Simulation summary

HSE predicts that H at an interstitial site in amorphous In-La oxide (In:La = 5:1 at. ratio) (mean of the values at the individual sites) (remark: a learned potential made the glass; not checked against measurements; leaves out levels buried in the valence band, so may be too shallow; some of its traps are shallow in r2SCAN, and may ionise in a larger cell) has a KS defect level (filled) relative to CBM, q = -1, hydroxyl configuration beside two trapped electrons of -0.98 eV.